DFT results

Crystal; Symmetry; System; Theory; Result
Bi5CoFe4O15; P1; -; HSE; calculated band gap 3.1 eV
orthorhombic FeAsO4 (ferric arsenate); Pnma; -; r²SCAN+U; calculated band gap 2.4 eV
cubic CaY2O4; Fd-3m; point defect Sr_{Y}; the study of a defect (r²SCAN, against HSE06's band edges, with one trapped carrier's self-interaction removed); defect's formation energy in mid-gap, under the growth that favours it 0.15 eV
monoclinic BiScS2; P21/m; -; r²SCAN+rVV10; "density 5.37 g/cm³; energy above competing phases 47 meV/atom; cohesive energy 4.66 eV/atom; states at Fermi level 0.14 per eV per atom"